LuScAu2O6 in P2/m, monoclinic, +1.5% (100) biaxial strain
functional: r2SCAN+SOC
V/N: 13.7 Å³ per atom

KNaMg2Bi2 in P4mm, tetragonal
functional: HSE
formation energy: -0.54 eV atom⁻¹